formula; space group; system; method; remark; result
bare monoclinic HfO2(001); -; "surface Hf atom (bonded to 5 O, and to F of the adsorbate; 0.9 Å below the adsorbate-free surface's top heavy atom; Hf-O 2.01 to 2.19 Å, Hf-adsorbate F 2.12 Å) beside reacted hexafluorobutadiene (split into C4F4 (on Hf and O) and 2 × F (on Hf)), coverage 0.95 per nm²"; PBEsol ΔSCF on r2SCAN+rVV10 geometries; "its lab check passed, but had no case like this; the surface is metastable, as it has a lower form; its calibration, in a metal, may not carry over; other products may be lower; less sure for a transition metal in a compound"; E_B(Hf 4f7/2) (adsorbate-free surface E_vac = 0, calibrated to one experimental line) 21.48 eV
cubic rocksalt (B1) AlN with lithium and phosphorus substituting 8.33% and 8.33% of the cations, respectively; -; stress-free, one quasi-random Al40Li4P4N48 cell; GGA-PBEsol; the same calculation in HSE06 missed its lab check; calculated bandgap energy (counting any defect levels) 2.31 eV
clean β-Si3N4(0001) surface; -; "surface Si atom (bonded to 3 N, and to C of the adsorbate; 0.2 Å below the adsorbate-free surface's top heavy atom) beside reacted HfCp(NMe2)3 (split into C11H22HfN3 (on N and Si) and H (on N)), coverage 0.67 per nm²"; r2SCAN+rVV10; "the surface is metastable, as it has a lower form; other products may be lower"; "smallest bonded Si–N distance 1.64 Å; maximum bond distance r_max(Si–N) 1.83 Å; d(Si–C_ads) 1.88 Å"
monoclinic ZrO2; P21/c; interstitial N, net spin 0 μB at charge +5 and 1 μB at charge +4, in a metastable form at charge +5; r²SCAN; "one charge is never the lowest (negative U); an unsure charge correction; one charge would lose its carrier to a band; the carrier changes its orbital on the way; the host also self-traps holes; such barriers missed their lab check, and real ones can be far lower"; classical h⁺ capture barrier (CCD curve crossing, q_initial = +4) 0.56 eV
cyclo[C(CH2CH3)CH2CH2CHCH](ads) on RuAl(110), Al/Ru-terminated; -; -; optB88-vdW//rev-vdW-DF2; the same calculation in rev-vdW-DF2 missed its lab check; energy of formation from CH4(g) and H2(g) 4.79 eV
amorphous Hf2Si2O5N2; -; reaction Si-N + H2 → Si-H + H-N of one molecule with one Si-N bond, at one 1.74 Å bond picked as typical, with the attacked Si bonded to 1 O and 3 N, and the leaving N to 2 Si and 1 Hf at angles of 91° and 138° to the bond; transition-state theory on r2SCAN+rVV10; "not checked against measurements; a learned potential made the glass; other bonds change too; may be several orders of magnitude too high; the search is unsure in glasses with a metal; the attacked bond doesn't fully break; no tunnelling or back reaction"; "intrinsic rate constant at 25 °C with the molecule in place at the bond (log10 of the value in s⁻¹) -35.8; log10 of the reaction rate per bond in s⁻¹ at 25 °C, in equilibrium with the gas at 1 bar -38.7"
antipolar orthorhombic (Pbca) HfO2 with Sc on 6.25% of the cation sites and compensating vacancies on 1.56% of the O sites; -; clamped to the polar phase's (001) plane at +3% biaxial strain, in its own lowest orientation, one quasi-random Hf30Sc2O63 cell; r2SCAN+rVV10; not checked against measurements; "min(a_pc, b_pc, c_pc) 4.880 Å; intermediate axis length of the pseudocubic unit cell 5.169 Å; longest pseudocubic lattice parameter 5.381 Å"
clean Mo(110); -; band of the antisymmetric C-H stretch of CH3 bonded to three Mo (one mode per cell) at the reacting site after the step Pt(MeCp)Me3 → Pt(MeCp)Me2* + Me*, 1.1 nm² cell; rev-vdW-DF2; "other bonds also changed, which the equation doesn't show; the product may have lower forms"; average length of the bonds undergoing the stretching vibration 1.137 Å